First-principles data

We ran DFT (LDA) on a nanosheet of Sn2SSe3 (space group R-3m) (2L) and found that its valence band maximum below the vacuum level is 6.2 eV.